According to DFT (r2SCAN), Ti3AuC (Pm-3m, no. 221) (remark: metallic, and in good metals electrons carry most of the heat) has a carrier thermal conductivity at 300 K according to the Wiedemann–Franz law of 26 W/mK, a K/G of 1.51, a longitudinal acoustic velocity of 6.53 km/s, a vt of 3.87 km/s, an average sound speed v_avg of 4.29 km/s, a Debye temperature of 524 K and a κ_min of 1.3 W/mK.

According to DFT (r2SCAN), ZrTa2Al4 (I4/mmm) (remark: metallic, and in good metals electrons carry most of the heat) has a carrier thermal conductivity at 300 K according to the Wiedemann–Franz law of 20 W/mK, a K/G of 1.45, a longitudinal acoustic velocity of 6.04 km/s, a vt of 3.62 km/s, an average sound speed v_avg of 4.01 km/s, a Debye temperature of 460 K and a κ_min of 1.1 W/mK.